Computed values

| Crystal | Case | Functional | Remark | Computed bandgap [eV] |
|---|---|---|---|---|
| monoclinic ZrO2 (P21/c) | polar-phase (111) in-plane lattice, ε_∥ = +2%, this phase in its lowest-energy epitaxial orientation | HSE06 on r2SCAN+rVV10 geometries | not checked against measurements | 5.51 |